Computed values

Crystal, System, Method, On-site force constant of Si (softest direction) [eV/Å²], On-site force constant of Si (intermediate direction) [eV/Å²], On-site force constant of Si (stiffest direction) [eV/Å²]
zinc-blende BN, "silicon in an interstitial position, charge +2", DFT-r2SCAN, 41.1, 46.0, 49.4